- an isolated pair of neutral Zn and I atoms, lowest electronic state found, relative to the separate atoms: scalar-relativistic PBE0 (remark: not checked against measurements) interaction energy at a separation of 0.3 Å 9595.7 eV, interaction energy at a separation of 0.35 Å 6458.0 eV, interaction energy at a separation of 0.4 Å 4550.5 eV, interaction energy at a separation of 0.45 Å 3217.8 eV, interaction energy at a separation of 0.5 Å 2298.5 eV, interaction energy at a separation of 0.6 Å 1266.6 eV
- the gas-phase dissociative ionization e⁻ + MoMeF4 → MoMeF3 + F⁺ + 2 e⁻: ωB97M-V//ωB97X-D3(BJ) (remark: not checked against measurements) thermodynamic threshold energy at 0 K 21.49 eV
- polar orthorhombic (Pca2_1) HfO2, Y on 6.25% of cation sites, Si on 3.12% of cation sites, compensating O vacancies on 1.56% of O sites, unstressed, one Hf29Y2SiO63 special quasi-random structure, single-domain, long axis labelled 1, positive 3 along the polarization relative to the fluorite parent phase: GGA-PBEsol (remark: not checked against measurements) stiffness matrix element C44 75 GPa, stiffness matrix element C55 72 GPa, stiffness matrix element C66 110 GPa
- gaseous AlMe(SiMe3), name: methyl(trimethylsilyl)aluminium: binary-encounter-Bethe (BEB) theory on Hartree-Fock orbitals with an ωB97M-V threshold (remark: not checked against measurements) total EI cross section (8 eV) 0.577 Å², total EI cross section (10 eV) 1.31 Å², total EI cross section (12 eV) 2.23 Å², total EI cross section (15 eV) 4.16 Å², total EI cross section (20 eV) 8.76 Å², total EI cross section (30 eV) 14.6 Å²